Simulation summary

Tl2GeCl6 (Fm-3m) by r2SCAN+rVV10 → enthalpy of formation -1.19 eV per atom
Cr3O5 (P-1) by r2SCAN+U → enthalpy of formation -2.18 eV per atom